DFT results

When GaHfSe3 [P3m1] is calculated with r2SCAN+rVV10, the volume is 25.1 Å^3/atom.

We ran r2SCAN+rVV10 on rhombohedral cesium potassium gold antimonide Cs2KAu3Sb2 [R-3m] and found that its density ρ is 6.77 g/cm3 and its atomization energy per atom is 2.93 eV per atom.